First-principles data

Crystal  Space group  Method  Result
Ba2Au15In2  R-3m  r2SCAN  modulus of the indium nuclear quadrupole coupling e²Qq/h 198 MHz; max. NQR freq. (In) 33.0 MHz
La8CoGa2  C2/m  r2SCAN  mean Bader effective charge QB of La 0.66 e; mean Bader effective charge QB of Co -1.74 e; mean Bader effective charge QB of Ga -1.76 e
Li2PbGeS4  No. 121  r2SCAN  density of states effective mass for electrons 3.0 m_0; Nc at 300 K 1.3e+20 per cm³; energy separation between the two lowest conduction bands 0.28 eV; valence-band hole effective mass 0.63 m_0; hole DOS mass mdh 2.9 m_0; effective density of states at the valence band edge at 300 K 1.2e+20 per cm³
MgHg2Cd2Se5  No. 119  GW (G0W0 from r2SCAN)  computed band gap 1.1 eV
Y6Zn23  No. 225  r2SCAN  elastic stiffness constant C11 132 GPa; elastic stiffness constant C12 60.5 GPa; elastic stiffness constant C44 57.3 GPa
BaSr5S6  C2/m  r2SCAN+rVV10  formation energy from the elements -2.5 eV atom⁻¹
Na2TlPuO6  No. 14  r2SCAN  me* (6° from [100]) 2.1 m_0; me*[010] 2.1 m_0; effective electron mass at 6° to the ab-plane normal 4.5 m_0
C6H16Cu2F4N2O6P2  P21/c  r2SCAN+rVV10  C 2p electron count per atom (filled states) 3.0; normalized first moment of the occupied C 2p projected density of states about the VBM -4.88 eV; P 3p electron count per atom (filled states) 1.0; normalized first moment of the occupied P 3p projected density of states about the VBM -5.92 eV; O 2p electron count per atom (filled states) 5.1; normalized first moment of the occupied O 2p projected density of states about the VBM -3.57 eV